DFT results

[MS1] Al5As2Sb3 in Cm, neutral Al vacancy (site 2 of 5), 70-atom cell, from the pure elements (remark: doubtful: it includes the strain energy of another functional's geometry): defect formation energy = 4.00 eV
[rMS-RPBEl] LaNiCuAl2 in P4/nmm, no. 129, (100) facet, 6.3 Å slab: density of states within about 0.2 eV of the Fermi level = 0.813 states/eV per atom
[HISS] ScInN2 in P3m1, no. 156, (11-20) facet, 3.6 Å slab: ionization energy = 5.47 eV
[r²SCAN+SOC] BeCd3Te4 in I-42m, no. 121, (100) facet, 15.7 Å slab (remark: doubtful: it includes the strain energy of another functional's geometry): surface energy = 0.73 J/m2
[DFT-PBEsol] Rb2HOBr in P2_1/m, no. 11, (010) facet, 4.4 Å slab: electron affinity = 1.51 eV
[DFT-HSE06] Tl2CrF6 in P-3m1, no. 164: net moment = 0.22 μB/atom
[DFT-r2SCAN] NiAl12 in Im-3, neutral Al-on-Ni antisite, 52-atom cell: mean outward shift of the defect site's first shell of neighbours = 0.056 Å, largest shift of a host atom = 0.056 Å
[r²SCAN+SOC] Ta4NbMo3 in Pmmm, no. 47: density of states within about 0.4 eV of the Fermi level = 0.907 states/eV per atom
[DFT-HSE06] Sr2CaBN3 in P4/mmm: theoretical smallest direct gap = 1.754 eV
[SevenNet-0 (machine-learned potential)] MgPt5Ga in P4/mmm, no. 123, neutral point defect Vac_{Mg}, 28-atom supercell, elemental reference states: defect formation energy = 3.57 eV
[PET-OMAD-S (machine-learned potential)] La2AsSe in I41/amd: energy of formation = -1.70 eV/atom
[DFT-HSE06] Ti2Rh9Zn in P4/mmm, no. 123, neutral point defect Ti_{Zn}, 48-atom supercell, elemental reference states (remark: doubtful: it includes the strain energy of another functional's geometry): defect formation energy = -2.44 eV